- vacuum-separated Hf₀.₅Zr₀.₅O₂ (101) slab containing 8 cation planes and constructed from the non-centrosymmetric orthorhombic structure (space group Pca2_1), polar c axis, layer-by-layer Hf/Zr ordering, 2 adsorbed H₂O per face per 37 Å² surface unit cell: r2SCAN+rVV10 (remark: not checked against measurements; it may have no barrier to the lower form; only metastable) change from the bulk in the spacing between cation layers 7 and 8 (counted from the polarization's positive face) 1.5 %
- vacuum-separated HfO₂ (011) slab containing 8 cation planes and constructed from the non-centrosymmetric orthorhombic structure (space group Pca2_1), P ∥ c, 1 × (O → 2 F) per face, 37 Å² cell: r2SCAN+rVV10 (remark: not checked against measurements; it may have no barrier to the lower form; only metastable) change from the bulk in the spacing between cation layers 7 and 8 (counted from the polarization's positive face) -21.3 %
- 19-cation-layer free-standing (210) slab of NaCl-type MgO (Fm-3m), clean slab: r2SCAN+rVV10 (remark: this method missed its lab check) change from the bulk in the spacing between cation layers 7 and 8 (counted from the surface, mean of both faces) 0.0 %, change from the bulk in the spacing between cation layers 8 and 9 (counted from the surface, mean of both faces) -0.3 %, change from the bulk in the spacing between cation layers 9 and 10 (counted from the surface, mean of both faces) 0.1 %